Calculated properties

compound	system	functional	⟨d(Si–Ga)⟩ (defect Si, 3 neighbors, 64-site cell, 1 k-point) [Å]
zinc blende AsGa	(Si_As + Sn_Ga) complex, charge 0, C3v symmetry	HSE06 at r2SCAN's lattice	2.378